Calculated properties

formula; space group; system; functional; result
Cs2La2Ta3NbO14; Cmm2, no. 35; -; HSE; magnetic moment per atom 0.0 μB per atom
K3NaHf2Te6; C2/m, no. 12; -; r2SCAN+rVV10; magnetic moment per atom 0.0 μB per atom
CoPd2; P4/nmm, no. 129; -; r²SCAN; cell volume per atom 14 Å³/atom
AlGeSe; R-3m, no. 166; -; r2SCAN+rVV10; "crystal density 4.08 g/cm³; decomposition energy (negative if stable) 13 meV atom⁻¹; cohesive energy E_c 4.08 eV/atom"
ordered Hf0.5Ti0.5Tc; Fm-3m, no. 225; -; r²SCAN; magnetic moment per atom 0.0 μB per atom
Ba2La5MgGa12; R-3m, no. 166; -; r2SCAN+rVV10; "crystal density 5.72 g/cm³; decomposition energy (negative if stable) 39 meV atom⁻¹; cohesive energy E_c 3.87 eV/atom; density of states at the Fermi level 0.56 per eV per atom"
Zr10C5As6; R-3m, no. 166; -; r²SCAN; magnetic moment per atom 0.0 μB per atom
W3Os2SiC; Fd-3m, no. 227; -; GGA-PBEsol; bulk elastic modulus 356 GPa
Ga3AlTa2Sb2O16; P2, no. 3; -; HSE; "calculated smallest direct gap 4.38 eV; calculated band gap including spin-orbit coupling 4.39 eV"
Sc2CuAs; Cmcm; -; r²SCAN; enthalpy of formation -0.8 eV/atom
Bi2Ge2S7; P1, no. 1; -; r2SCAN+rVV10; cell volume per atom 27 Å³/atom
Ag3Au8; C2/m; (113) surface; r²SCAN; workfunction 5.0 eV